Relaxed structures from a DFT study of the reaction N-H* + SiH3(NiPr2) → N-SiH3* + HNiPr2 (first ligand exchange) on TiN(111), with a full layer of NH in the places of the next N

They can include metastable forms and reference structures, such as a clean host or a free molecule. Learned potentials proposed many of the starting structures, and made any amorphous part.

A slab (C6H29N49O12SiTi48), relaxed in r2SCAN+rVV10 with the first 48 atoms held:
145
Lattice="10.3475 0 0 -5.1737 8.9612 0 0 0 27.5" pbc="T T F"
O 1.725 0 6
O 6.898 0 6
O -0.862 1.494 6
O 4.311 1.494 6
O 1.725 2.987 6
O 6.898 2.987 6
O -0.862 4.481 6
O 4.311 4.481 6
O -3.449 5.974 6
O 1.725 5.974 6
O -0.862 7.468 6
O 4.312 7.468 6
Ti 3.449 0 6.95
Ti 8.623 0 6.95
Ti 0.862 1.494 6.95
Ti 6.036 1.494 6.95
Ti -1.725 2.987 6.95
Ti 3.449 2.987 6.95
Ti 0.862 4.481 6.95
Ti 6.036 4.481 6.95
Ti -1.725 5.974 6.95
Ti 3.449 5.974 6.95
Ti -4.311 7.468 6.95
Ti 0.862 7.468 6.95
N 0 0 8.169
N 5.174 0 8.169
N 2.587 1.494 8.169
N 7.761 1.494 8.169
N 0 2.987 8.169
N 5.174 2.987 8.169
N -2.587 4.481 8.169
N 2.587 4.481 8.169
N 0 5.974 8.169
N 5.174 5.974 8.169
N -2.587 7.468 8.169
N 2.587 7.468 8.169
Ti 1.725 0 9.389
Ti 6.898 0 9.389
Ti -0.862 1.494 9.389
Ti 4.311 1.494 9.389
Ti 1.725 2.987 9.389
Ti 6.898 2.987 9.389
Ti -0.862 4.481 9.389
Ti 4.311 4.481 9.389
Ti -3.449 5.974 9.389
Ti 1.725 5.974 9.389
Ti -0.862 7.468 9.389
Ti 4.312 7.468 9.389
N 3.449 0.001 10.61
N 8.623 0 10.609
N 0.863 1.495 10.611
N 6.036 1.494 10.61
N -1.724 2.988 10.61
N 3.449 2.988 10.612
N 0.863 4.481 10.612
N 6.036 4.481 10.611
N -1.724 5.974 10.611
N 3.449 5.973 10.612
N -4.311 7.468 10.61
N 0.862 7.467 10.611
Ti -0.001 0 11.829
Ti 5.172 0.002 11.834
Ti 2.588 1.493 11.835
Ti 7.763 1.493 11.83
Ti 0 2.989 11.835
Ti 5.174 2.987 11.835
Ti -2.586 4.482 11.833
Ti 2.586 4.482 11.84
Ti 0.001 5.973 11.838
Ti 5.176 5.975 11.833
Ti -2.587 7.468 11.833
Ti 2.588 7.468 11.834
N 6.899 0.001 13.048
N 9.484 1.493 13.047
N 6.899 2.987 13.048
N -3.449 8.959 13.048
N 4.31 1.494 13.055
N 1.725 2.989 13.054
N -0.86 4.481 13.055
N 4.311 4.481 13.053
N -3.448 5.975 13.05
N 1.725 5.971 13.057
N -0.863 7.469 13.05
N 4.311 7.466 13.051
Ti 8.626 0.004 14.281
Ti 0.86 1.493 14.269
Ti 6.039 1.492 14.281
Ti 3.45 2.984 14.294
Ti 8.619 2.991 14.282
Ti 0.864 4.48 14.306
Ti 6.035 4.487 14.281
Ti -1.726 5.976 14.283
Ti 3.448 5.973 14.294
Ti -4.311 7.473 14.281
Ti 0.867 7.467 14.278
Ti -1.719 8.96 14.289
N 5.179 2.99 15.345
N 2.59 7.474 15.347
N 0.001 0.003 15.355
N 2.583 1.491 15.354
N 7.761 1.495 15.357
N -0.002 2.98 15.353
N 2.588 4.479 15.368
N 7.758 4.481 15.357
N -0.001 5.978 15.359
N 5.175 5.975 15.357
N -2.586 7.469 15.359
N 0.004 8.96 15.357
H 2.49 1.452 16.363
H 7.765 1.487 16.372
H -0.029 2.918 16.364
H 5.235 3.007 16.354
H 2.632 4.442 16.385
H -2.583 4.488 16.372
H -0.01 6.038 16.371
H 5.177 6.004 16.371
H -2.594 7.465 16.374
H 2.576 7.487 16.361
H 0.012 8.952 16.372
H 5.167 8.953 16.37
H 3.929 2.064 17.641
H 0.537 4.4 17.714
H 4.899 4.306 18.108
H 1.721 6.591 18.086
H 4.122 6.604 18.389
H 5.452 2.004 18.523
C 4.403 2.302 18.594
H 1.941 2.548 18.619
C 0.513 4.107 18.765
N 2.963 4.347 18.828
H -0.298 3.389 18.908
C 4.338 3.793 18.903
Si 2.838 6.067 18.91
C 1.834 3.477 19.192
H 3.945 1.697 19.379
H 0.273 4.989 19.367
H 6.092 3.765 20.174
C 5.053 4.1 20.222
H 2.644 6.627 20.283
H 5.062 5.173 20.428
C 1.78 3.121 20.68
H 0.903 2.505 20.891
H 2.661 2.566 21
H 4.574 3.601 21.065
H 1.713 4.03 21.285

A slab (C6H29N49O12SiTi48), relaxed in r2SCAN+rVV10 with the first 48 atoms held:
145
Lattice="10.3475 0 0 -5.1737 8.9612 0 0 0 27.5" pbc="T T F"
O 1.725 0 6
O 6.898 0 6
O -0.862 1.494 6
O 4.311 1.494 6
O 1.725 2.987 6
O 6.898 2.987 6
O -0.862 4.481 6
O 4.311 4.481 6
O -3.449 5.974 6
O 1.725 5.974 6
O -0.862 7.468 6
O 4.312 7.468 6
Ti 3.449 0 6.95
Ti 8.623 0 6.95
Ti 0.862 1.494 6.95
Ti 6.036 1.494 6.95
Ti -1.725 2.987 6.95
Ti 3.449 2.987 6.95
Ti 0.862 4.481 6.95
Ti 6.036 4.481 6.95
Ti -1.725 5.974 6.95
Ti 3.449 5.974 6.95
Ti -4.311 7.468 6.95
Ti 0.862 7.468 6.95
N 0 0 8.169
N 5.174 0 8.169
N 2.587 1.494 8.169
N 7.761 1.494 8.169
N 0 2.987 8.169
N 5.174 2.987 8.169
N -2.587 4.481 8.169
N 2.587 4.481 8.169
N 0 5.974 8.169
N 5.174 5.974 8.169
N -2.587 7.468 8.169
N 2.587 7.468 8.169
Ti 1.725 0 9.389
Ti 6.898 0 9.389
Ti -0.862 1.494 9.389
Ti 4.311 1.494 9.389
Ti 1.725 2.987 9.389
Ti 6.898 2.987 9.389
Ti -0.862 4.481 9.389
Ti 4.311 4.481 9.389
Ti -3.449 5.974 9.389
Ti 1.725 5.974 9.389
Ti -0.862 7.468 9.389
Ti 4.312 7.468 9.389
N 3.45 0.001 10.612
N 8.622 0.001 10.611
N 0.863 1.494 10.611
N 6.036 1.494 10.612
N -1.725 2.987 10.611
N 3.45 2.987 10.612
N 0.862 4.48 10.609
N 6.036 4.48 10.612
N -1.725 5.974 10.611
N 3.449 5.974 10.609
N -4.311 7.468 10.61
N 0.862 7.469 10.611
Ti -0.001 0.002 11.832
Ti 5.174 0.003 11.839
Ti 2.589 1.494 11.837
Ti 7.761 1.494 11.837
Ti 0.001 2.987 11.832
Ti 5.175 2.985 11.839
Ti -2.587 4.482 11.835
Ti 2.585 4.483 11.831
Ti 0.001 5.974 11.832
Ti 5.174 5.976 11.832
Ti -2.587 7.466 11.835
Ti 2.588 7.468 11.831
N 9.484 1.492 13.05
N 1.724 2.988 13.049
N -0.861 4.481 13.05
N 4.311 4.481 13.048
N 1.725 5.973 13.048
N 4.311 7.468 13.048
N 6.897 0.004 13.055
N 4.314 1.494 13.061
N 6.897 2.985 13.057
N -3.448 5.974 13.053
N -0.863 7.467 13.051
N -3.449 8.96 13.05
Ti 3.451 0.003 14.289
Ti 0.856 1.492 14.279
Ti 6.033 1.5 14.313
Ti -1.724 2.987 14.279
Ti 3.448 2.988 14.285
Ti 0.863 4.478 14.283
Ti 6.042 4.488 14.285
Ti -1.719 5.977 14.286
Ti 3.449 5.973 14.277
Ti -4.309 7.469 14.282
Ti 0.867 7.463 14.275
Ti 3.447 8.958 14.284
N 2.579 1.495 15.348
N 5.174 5.974 15.348
N 7.764 1.494 15.362
N 0 2.986 15.357
N 5.173 2.997 15.364
N -2.581 4.481 15.352
N 2.589 4.48 15.354
N 0.003 5.974 15.357
N -2.585 7.47 15.359
N 2.588 7.464 15.354
N 0.002 8.955 15.358
N 5.173 8.96 15.356
H 2.537 1.486 16.359
H 7.793 1.487 16.376
H 0.003 2.987 16.372
H 5.122 3.134 16.369
H -2.536 4.458 16.364
H 2.584 4.49 16.369
H 0.024 5.967 16.372
H 5.107 6.016 16.358
H -2.593 7.458 16.374
H 2.591 7.454 16.369
H 0.024 8.868 16.368
H 5.16 8.951 16.371
H 4.448 1.469 17.508
H 6.369 5.11 17.744
H 2.546 2.925 18.124
H 4.211 6.447 18.125
H 3.184 0.625 18.402
C 3.96 1.39 18.48
H 2.133 5.27 18.486
H 6.018 2.784 18.554
N 4.253 3.856 18.825
C 6.514 4.832 18.789
C 3.312 2.709 18.882
H 7.57 4.599 18.942
Si 3.534 5.42 18.957
H 4.686 1.042 19.218
C 5.665 3.623 19.167
H 6.282 5.699 19.415
H 1.817 1.798 20.156
C 2.584 2.574 20.223
H 3.485 5.983 20.341
H 2.086 3.506 20.5
C 5.898 3.271 20.638
H 6.967 3.16 20.837
H 5.413 2.337 20.919
H 3.266 2.306 21.029
H 5.509 4.063 21.284

A slab (C6H29N49O12SiTi48), relaxed in r2SCAN+rVV10 with the first 48 atoms held:
145
Lattice="10.3475 0 0 -5.1737 8.9612 0 0 0 27.5" pbc="T T F"
O 1.725 0 6
O 6.898 0 6
O -0.862 1.494 6
O 4.311 1.494 6
O 1.725 2.987 6
O 6.898 2.987 6
O -0.862 4.481 6
O 4.311 4.481 6
O -3.449 5.974 6
O 1.725 5.974 6
O -0.862 7.468 6
O 4.312 7.468 6
Ti 3.449 0 6.95
Ti 8.623 0 6.95
Ti 0.862 1.494 6.95
Ti 6.036 1.494 6.95
Ti -1.725 2.987 6.95
Ti 3.449 2.987 6.95
Ti 0.862 4.481 6.95
Ti 6.036 4.481 6.95
Ti -1.725 5.974 6.95
Ti 3.449 5.974 6.95
Ti -4.311 7.468 6.95
Ti 0.862 7.468 6.95
N 0 0 8.169
N 5.174 0 8.169
N 2.587 1.494 8.169
N 7.761 1.494 8.169
N 0 2.987 8.169
N 5.174 2.987 8.169
N -2.587 4.481 8.169
N 2.587 4.481 8.169
N 0 5.974 8.169
N 5.174 5.974 8.169
N -2.587 7.468 8.169
N 2.587 7.468 8.169
Ti 1.725 0 9.389
Ti 6.898 0 9.389
Ti -0.862 1.494 9.389
Ti 4.311 1.494 9.389
Ti 1.725 2.987 9.389
Ti 6.898 2.987 9.389
Ti -0.862 4.481 9.389
Ti 4.311 4.481 9.389
Ti -3.449 5.974 9.389
Ti 1.725 5.974 9.389
Ti -0.862 7.468 9.389
Ti 4.312 7.468 9.389
N 3.45 0 10.611
N 8.623 0 10.611
N 0.862 1.494 10.611
N 6.037 1.493 10.61
N -1.724 2.987 10.61
N 3.449 2.987 10.61
N 0.862 4.482 10.61
N 6.036 4.481 10.61
N -1.724 5.975 10.611
N 3.449 5.975 10.611
N -4.312 7.468 10.611
N 0.863 7.468 10.611
Ti 0 0.001 11.836
Ti 5.174 0.001 11.836
Ti 2.589 1.493 11.833
Ti 7.761 1.495 11.834
Ti -0.001 2.987 11.833
Ti 5.174 2.987 11.83
Ti -2.586 4.482 11.831
Ti 2.586 4.48 11.835
Ti 0.001 5.975 11.836
Ti 5.175 5.974 11.834
Ti -2.587 7.469 11.834
Ti 2.587 7.469 11.84
N 1.724 2.987 13.05
N 6.898 2.987 13.047
N -0.863 4.48 13.05
N 4.311 4.48 13.049
N -3.449 5.975 13.05
N 1.725 -0.001 13.052
N 4.311 1.493 13.051
N 9.484 1.493 13.052
N 1.724 5.975 13.054
N -0.862 7.469 13.053
N 4.311 7.469 13.054
N 1.725 8.96 13.055
Ti 8.623 0.003 14.294
Ti 0.865 1.5 14.279
Ti 6.035 1.49 14.278
Ti -1.721 2.989 14.282
Ti 3.452 2.987 14.283
Ti 0.863 4.483 14.284
Ti 6.037 4.476 14.278
Ti -1.729 5.974 14.28
Ti 3.447 5.975 14.286
Ti 0.864 7.467 14.296
Ti 6.034 7.469 14.288
Ti -1.726 8.96 14.288
N 5.173 5.969 15.345
N 0.002 0.001 15.355
N 5.172 0.001 15.358
N 2.586 1.495 15.357
N 7.759 1.497 15.355
N 0.001 2.988 15.357
N 5.176 2.987 15.356
N 2.59 4.479 15.353
N 7.759 4.479 15.356
N -0.004 5.972 15.352
N -2.59 7.466 15.359
N 2.587 7.466 15.364
H 5.183 0 16.373
H 0.034 0.055 16.366
H 2.589 1.504 16.371
H 7.721 1.553 16.366
H 0 2.993 16.372
H 5.175 2.978 16.371
H -2.586 4.479 16.37
H 2.563 4.468 16.367
H 5.184 5.932 16.355
H -0.023 5.975 16.365
H -2.579 7.464 16.374
H 2.636 7.465 16.38
H 8.733 0.387 17.735
H 5.457 7.4 17.785
H 3.94 5.456 18.139
H 1.486 5.111 18.174
H 0.521 7.354 18.193
H 6.242 6.007 18.531
C 5.493 6.788 18.686
C 8.989 0.487 18.791
H 10.071 0.398 18.892
Si 1.421 6.405 18.901
C 4.148 6.133 18.979
N 3.006 7.069 18.99
H 8.711 1.491 19.122
H 5.836 7.405 19.518
C 3.062 8.403 19.619
H 2.016 8.741 19.627
H 4.998 4.48 20.093
C 4.243 5.258 20.234
H 0.788 6.141 20.231
H 3.291 4.765 20.443
H 4.521 5.842 21.113
C 3.522 8.408 21.077
H 4.578 8.151 21.166
H 8.564 0.444 21.504
H 2.944 7.7 21.674

A slab (C6H29N49O12SiTi48), relaxed in r2SCAN+rVV10 with the first 48 atoms held:
145
Lattice="10.3475 0 0 -5.1737 8.9612 0 0 0 27.5" pbc="T T F"
O 1.725 0 6
O 6.898 0 6
O -0.862 1.494 6
O 4.312 1.494 6
O 1.725 2.987 6
O 6.898 2.987 6
O -0.862 4.481 6
O 4.312 4.481 6
O -3.449 5.974 6
O 1.725 5.974 6
O -0.862 7.468 6
O 4.312 7.468 6
Ti 3.449 0 6.95
Ti 8.623 0 6.95
Ti 0.862 1.494 6.95
Ti 6.036 1.494 6.95
Ti -1.725 2.987 6.95
Ti 3.449 2.987 6.95
Ti 0.862 4.481 6.95
Ti 6.036 4.481 6.95
Ti -1.725 5.974 6.95
Ti 3.449 5.974 6.95
Ti -4.312 7.468 6.95
Ti 0.862 7.468 6.95
N 0 0 8.17
N 5.174 0 8.17
N 2.587 1.494 8.17
N 7.761 1.494 8.17
N 0 2.987 8.17
N 5.174 2.987 8.17
N -2.587 4.481 8.17
N 2.587 4.481 8.17
N 0 5.974 8.17
N 5.174 5.974 8.17
N -2.587 7.468 8.17
N 2.587 7.468 8.17
Ti 1.725 0 9.389
Ti 6.898 0 9.389
Ti -0.862 1.494 9.389
Ti 4.312 1.494 9.389
Ti 1.725 2.987 9.389
Ti 6.898 2.987 9.389
Ti -0.862 4.481 9.389
Ti 4.312 4.481 9.389
Ti -3.449 5.974 9.389
Ti 1.725 5.974 9.389
Ti -0.862 7.468 9.389
Ti 4.312 7.468 9.389
N 3.449 0 10.611
N 8.623 0 10.61
N 0.863 1.494 10.61
N 6.036 1.495 10.612
N -1.725 2.988 10.612
N 3.451 2.988 10.61
N 0.862 4.481 10.611
N 6.036 4.481 10.611
N -1.725 5.973 10.611
N 3.45 5.975 10.612
N -4.311 7.467 10.612
N 0.862 7.468 10.609
Ti -0.001 0.004 11.832
Ti 5.175 0.001 11.832
Ti 2.587 1.494 11.832
Ti 7.762 1.493 11.833
Ti 0.001 2.987 11.833
Ti 5.176 2.989 11.838
Ti -2.588 4.482 11.84
Ti 2.587 4.481 11.834
Ti 0.002 5.975 11.834
Ti 5.176 5.973 11.839
Ti -2.586 7.467 11.836
Ti 2.585 7.471 11.831
N 1.725 0.001 13.049
N 4.312 1.494 13.05
N 1.724 2.986 13.05
N 1.724 5.974 13.049
N 4.311 7.469 13.048
N 6.899 0.001 13.052
N 9.485 1.492 13.051
N 6.897 2.989 13.055
N -0.863 4.481 13.051
N 4.314 4.481 13.056
N 6.898 5.972 13.06
N -0.862 7.467 13.051
Ti 3.455 0.006 14.279
Ti 0.867 1.494 14.283
Ti 6.041 1.494 14.284
Ti 3.45 2.991 14.283
Ti 8.625 2.981 14.28
Ti 0.857 4.479 14.281
Ti 6.034 4.487 14.31
Ti -1.726 5.975 14.292
Ti 3.443 5.974 14.279
Ti -4.308 7.47 14.283
Ti 0.861 7.467 14.282
Ti 3.452 8.958 14.286
N 2.582 4.482 15.347
N -2.584 7.475 15.349
N 5.175 0.001 15.357
N 2.589 1.494 15.357
N 7.762 1.492 15.358
N 0 2.985 15.357
N 5.173 2.986 15.362
N -2.583 4.477 15.36
N 0 5.974 15.359
N 5.169 5.981 15.36
N 2.588 7.466 15.355
N -5.169 8.959 15.351
H 10.344 0.002 16.365
H 2.592 1.499 16.372
H 7.774 1.473 16.373
H 5.175 2.943 16.376
H -0.002 2.978 16.372
H -2.544 4.429 16.372
H 2.569 4.464 16.359
H 0.012 5.973 16.374
H 5.072 6.075 16.366
H -2.557 7.517 16.361
H 2.565 7.46 16.369
H 0.009 8.96 16.372
H 6.799 5.993 17.514
H 4.397 4.548 17.828
H 9.392 0.192 18.142
H 2.83 5.141 18.386
C -3.203 6.175 18.533
H -2.173 6.537 18.485
H 2.39 7.599 18.567
C 3.765 4.673 18.709
H -3.989 8.144 18.681
H 3.526 3.685 19.113
H 7.167 5.222 19.069
Si 3.685 8.126 19.072
N 4.834 6.849 19.177
C -4.084 7.203 19.239
C 4.452 5.545 19.755
H 5.379 5.046 20.05
H 3.376 8.829 20.356
C -3.6 7.452 20.669
H -2.557 7.777 20.673
H 2.623 6.133 20.775
C 3.591 5.681 21.01
H -4.202 8.219 21.16
H -3.663 6.537 21.264
H 3.394 4.701 21.449
H 4.082 6.304 21.759

A slab (H14N48O12SiTi48), relaxed in r2SCAN+rVV10 with the first 48 atoms held:
123
Lattice="10.3475 0 0 -5.1737 8.9612 0 0 0 27.5" pbc="T T F"
O 1.725 0 6
O 6.898 0 6
O -0.862 1.494 6
O 4.311 1.494 6
O 1.725 2.987 6
O 6.898 2.987 6
O -0.862 4.481 6
O 4.311 4.481 6
O -3.449 5.974 6
O 1.725 5.974 6
O -0.862 7.468 6
O 4.312 7.468 6
Ti 3.449 0 6.95
Ti 8.623 0 6.95
Ti 0.862 1.494 6.95
Ti 6.036 1.494 6.95
Ti -1.725 2.987 6.95
Ti 3.449 2.987 6.95
Ti 0.862 4.481 6.95
Ti 6.036 4.481 6.95
Ti -1.725 5.974 6.95
Ti 3.449 5.974 6.95
Ti -4.311 7.468 6.95
Ti 0.862 7.468 6.95
N 0 0 8.169
N 5.174 0 8.169
N 2.587 1.494 8.169
N 7.761 1.494 8.169
N 0 2.987 8.169
N 5.174 2.987 8.169
N -2.587 4.481 8.169
N 2.587 4.481 8.169
N 0 5.974 8.169
N 5.174 5.974 8.169
N -2.587 7.468 8.169
N 2.587 7.468 8.169
Ti 1.725 0 9.389
Ti 6.898 0 9.389
Ti -0.862 1.494 9.389
Ti 4.311 1.494 9.389
Ti 1.725 2.987 9.389
Ti 6.898 2.987 9.389
Ti -0.862 4.481 9.389
Ti 4.311 4.481 9.389
Ti -3.449 5.974 9.389
Ti 1.725 5.974 9.389
Ti -0.862 7.468 9.389
Ti 4.312 7.468 9.389
N 3.45 0 10.61
N 8.623 0 10.611
N 0.862 1.493 10.61
N 6.036 1.494 10.61
N -1.725 2.987 10.61
N 3.449 2.988 10.61
N 0.862 4.48 10.61
N 6.036 4.482 10.61
N -1.724 5.975 10.61
N 3.449 5.975 10.611
N -4.311 7.468 10.61
N 0.863 7.468 10.611
Ti 5.175 0.003 11.835
Ti 2.587 1.494 11.83
Ti 7.759 1.494 11.834
Ti -0.001 2.985 11.833
Ti 5.172 2.99 11.832
Ti -2.586 4.481 11.83
Ti 2.585 4.481 11.835
Ti 0.001 5.973 11.834
Ti 5.174 5.977 11.834
Ti -2.584 7.469 11.832
Ti 2.587 7.468 11.839
Ti -5.172 8.96 11.834
N 6.898 2.988 13.05
N -0.863 4.48 13.05
N -3.449 5.974 13.05
N 1.725 0 13.05
N 6.899 -0.001 13.053
N 4.311 1.494 13.05
N 9.483 1.489 13.052
N 1.724 2.986 13.051
N 4.309 4.485 13.052
N 1.725 5.975 13.054
N -0.858 7.468 13.052
N 4.311 7.467 13.053
Ti 3.447 0 14.283
Ti 8.626 0.005 14.286
Ti 0.864 1.497 14.283
Ti 6.038 1.492 14.285
Ti -1.722 2.991 14.283
Ti 3.451 2.985 14.283
Ti 0.864 4.484 14.286
Ti 6.037 4.478 14.283
Ti -1.727 5.976 14.283
Ti 3.451 5.971 14.287
Ti 0.859 7.469 14.286
Ti 6.034 7.468 14.285
N 0 0.002 15.354
N 5.172 -0.001 15.354
N 2.587 1.494 15.355
N 7.763 1.496 15.353
N 0.001 2.989 15.354
N 5.175 2.985 15.354
N -2.587 4.481 15.354
N 2.588 4.48 15.354
N -0.003 5.975 15.353
N 5.175 5.972 15.353
N -2.589 7.467 15.354
N 2.587 7.468 15.397
H 5.165 0.025 16.369
H 2.588 1.491 16.369
H 7.746 1.509 16.367
H -0.006 2.98 16.369
H 5.172 2.997 16.369
H -2.587 4.482 16.369
H 2.572 4.461 16.369
H -0.005 5.958 16.367
H 5.193 5.979 16.367
H -2.579 7.467 16.369
H -5.15 8.956 16.369
Si 2.587 7.47 17.094
H 1.849 6.307 17.68
H 3.962 7.412 17.68
H 1.949 8.691 17.679

A slab (H14N48O12SiTi48), relaxed in r2SCAN+rVV10 with the first 48 atoms held:
123
Lattice="10.3475 0 0 -5.1737 8.9612 0 0 0 27.5" pbc="T T F"
O 1.725 0 6
O 6.898 0 6
O -0.862 1.494 6
O 4.311 1.494 6
O 1.725 2.987 6
O 6.898 2.987 6
O -0.862 4.481 6
O 4.311 4.481 6
O -3.449 5.974 6
O 1.725 5.974 6
O -0.862 7.468 6
O 4.312 7.468 6
Ti 3.449 0 6.95
Ti 8.623 0 6.95
Ti 0.862 1.494 6.95
Ti 6.036 1.494 6.95
Ti -1.725 2.987 6.95
Ti 3.449 2.987 6.95
Ti 0.862 4.481 6.95
Ti 6.036 4.481 6.95
Ti -1.725 5.974 6.95
Ti 3.449 5.974 6.95
Ti -4.311 7.468 6.95
Ti 0.862 7.468 6.95
N 0 0 8.169
N 5.174 0 8.169
N 2.587 1.494 8.169
N 7.761 1.494 8.169
N 0 2.987 8.169
N 5.174 2.987 8.169
N -2.587 4.481 8.169
N 2.587 4.481 8.169
N 0 5.974 8.169
N 5.174 5.974 8.169
N -2.587 7.468 8.169
N 2.587 7.468 8.169
Ti 1.725 0 9.389
Ti 6.898 0 9.389
Ti -0.862 1.494 9.389
Ti 4.311 1.494 9.389
Ti 1.725 2.987 9.389
Ti 6.898 2.987 9.389
Ti -0.862 4.481 9.389
Ti 4.311 4.481 9.389
Ti -3.449 5.974 9.389
Ti 1.725 5.974 9.389
Ti -0.862 7.468 9.389
Ti 4.312 7.468 9.389
N 3.45 0 10.61
N 8.623 0 10.61
N 0.862 1.493 10.61
N 6.036 1.494 10.61
N -1.725 2.987 10.61
N 3.449 2.988 10.61
N 0.862 4.48 10.61
N 6.036 4.482 10.609
N -1.724 5.974 10.61
N 3.449 5.975 10.611
N -4.31 7.468 10.61
N 0.863 7.468 10.61
Ti 5.175 0.002 11.834
Ti 2.588 1.494 11.83
Ti 7.759 1.494 11.833
Ti -0.001 2.986 11.833
Ti 5.175 2.99 11.83
Ti -2.586 4.482 11.83
Ti 2.585 4.482 11.836
Ti 0.001 5.973 11.834
Ti 5.175 5.975 11.834
Ti -2.585 7.468 11.832
Ti 2.587 7.469 11.839
Ti -5.174 8.959 11.833
N 4.311 1.495 13.05
N 1.725 0 13.05
N 6.898 0.001 13.053
N 9.482 1.489 13.051
N 1.723 2.986 13.05
N 6.898 2.988 13.05
N -0.863 4.48 13.051
N 4.31 4.485 13.051
N -3.448 5.974 13.051
N 1.724 5.974 13.053
N -0.858 7.468 13.051
N 4.312 7.467 13.052
Ti 8.624 0.005 14.28
Ti 0.865 1.496 14.285
Ti 6.036 1.491 14.289
Ti -1.725 2.99 14.283
Ti 3.45 2.987 14.284
Ti 0.864 4.484 14.292
Ti 6.035 4.481 14.284
Ti -1.726 5.974 14.283
Ti 3.45 5.977 14.281
Ti 0.862 7.466 14.28
Ti 6.034 7.47 14.288
Ti -1.725 8.959 14.285
N 0.002 0.003 15.349
N 5.171 0.001 15.35
N 2.587 4.478 15.349
N 2.587 1.493 15.352
N 7.761 1.494 15.356
N -0.001 2.986 15.354
N 5.172 2.989 15.354
N -2.588 4.48 15.353
N 0.001 5.974 15.356
N 5.174 5.975 15.356
N -2.585 7.468 15.355
N 2.587 7.468 15.398
H 10.331 0.018 16.364
H 2.589 1.492 16.366
H 7.787 1.509 16.371
H -0.001 2.987 16.368
H 5.176 2.981 16.369
H 2.614 4.486 16.363
H 7.759 4.48 16.368
H 5.175 5.944 16.37
H -0.029 5.992 16.37
H -2.592 7.468 16.369
H -0.007 8.937 16.365
Si 2.587 7.468 17.099
H 3.075 6.185 17.693
H 1.232 7.689 17.695
H 3.456 8.532 17.693

A slab (H14N48O12SiTi48), relaxed in r2SCAN+rVV10 with the first 48 atoms held:
123
Lattice="10.3475 0 0 -5.1737 8.9612 0 0 0 27.5" pbc="T T F"
O 1.725 0 6
O 6.898 0 6
O -0.862 1.494 6
O 4.312 1.494 6
O 1.725 2.987 6
O 6.898 2.987 6
O -0.862 4.481 6
O 4.312 4.481 6
O -3.449 5.974 6
O 1.725 5.974 6
O -0.862 7.468 6
O 4.312 7.468 6
Ti 3.449 0 6.95
Ti 8.623 0 6.95
Ti 0.862 1.494 6.95
Ti 6.036 1.494 6.95
Ti -1.725 2.987 6.95
Ti 3.449 2.987 6.95
Ti 0.862 4.481 6.95
Ti 6.036 4.481 6.95
Ti -1.725 5.974 6.95
Ti 3.449 5.974 6.95
Ti -4.312 7.468 6.95
Ti 0.862 7.468 6.95
N 0 0 8.17
N 5.174 0 8.17
N 2.587 1.494 8.17
N 7.761 1.494 8.17
N 0 2.987 8.17
N 5.174 2.987 8.17
N -2.587 4.481 8.17
N 2.587 4.481 8.17
N 0 5.974 8.17
N 5.174 5.974 8.17
N -2.587 7.468 8.17
N 2.587 7.468 8.17
Ti 1.725 0 9.389
Ti 6.898 0 9.389
Ti -0.862 1.494 9.389
Ti 4.312 1.494 9.389
Ti 1.725 2.987 9.389
Ti 6.898 2.987 9.389
Ti -0.862 4.481 9.389
Ti 4.312 4.481 9.389
Ti -3.449 5.974 9.389
Ti 1.725 5.974 9.389
Ti -0.862 7.468 9.389
Ti 4.312 7.468 9.389
N 3.45 0 10.611
N 8.623 0 10.611
N 0.862 1.494 10.61
N 6.036 1.494 10.612
N -1.724 2.987 10.611
N 3.449 2.988 10.61
N 0.862 4.481 10.612
N 6.036 4.482 10.61
N -1.723 5.974 10.611
N 3.449 5.975 10.612
N -4.311 7.468 10.611
N 0.863 7.468 10.611
Ti 5.176 0.002 11.834
Ti 2.587 1.494 11.831
Ti 7.76 1.494 11.835
Ti -0.001 2.985 11.834
Ti 5.174 2.991 11.832
Ti -2.587 4.482 11.83
Ti 2.586 4.481 11.836
Ti 0.002 5.974 11.835
Ti 5.176 5.976 11.835
Ti -2.585 7.468 11.832
Ti 2.587 7.47 11.838
Ti -5.172 8.96 11.834
N 4.311 1.494 13.05
N 1.726 0 13.051
N 6.899 0 13.054
N 9.483 1.49 13.053
N 1.724 2.987 13.051
N 6.898 2.987 13.05
N -0.863 4.48 13.05
N 4.31 4.485 13.053
N -3.448 5.974 13.051
N 1.725 5.975 13.053
N -0.858 7.468 13.053
N 4.311 7.468 13.053
Ti 8.627 0.006 14.286
Ti 0.865 1.498 14.284
Ti 6.038 1.49 14.285
Ti -1.722 2.991 14.283
Ti 3.452 2.986 14.283
Ti 0.865 4.485 14.286
Ti 6.036 4.479 14.284
Ti -1.728 5.975 14.284
Ti 3.452 5.972 14.287
Ti 0.859 7.467 14.286
Ti 6.033 7.47 14.285
Ti -1.726 8.96 14.284
N 0.001 0.003 15.354
N 2.588 1.494 15.355
N 7.763 1.496 15.354
N 0.002 2.99 15.354
N 5.175 2.985 15.355
N -2.587 4.481 15.355
N 2.589 4.48 15.353
N -0.002 5.975 15.354
N 5.174 5.973 15.354
N -2.589 7.468 15.355
N 2.588 7.468 15.397
N -0.002 8.96 15.354
H 5.167 0.016 16.369
H 2.589 1.493 16.37
H 7.751 1.509 16.369
H 0 2.989 16.369
H 5.176 2.982 16.369
H 2.576 4.464 16.368
H 7.759 4.478 16.37
H -0.009 5.956 16.368
H 5.193 5.977 16.368
H -2.586 7.468 16.37
H -5.154 8.959 16.368
Si 2.585 7.468 17.094
H 1.898 6.274 17.678
H 3.961 7.47 17.682
H 1.894 8.659 17.68
